Simulation summary

| crystal | symmetry | theory | D_calc [g/cc] | signed distance to the hull of all other phases (positive above) [meV/atom] | cohesive energy [eV per atom] | D(E_F) [per eV per atom] |
|---|---|---|---|---|---|---|
| Zr3Sb | I-42m | r2SCAN+rVV10 | 7.17 | 25 | 5.75 | 0.77 |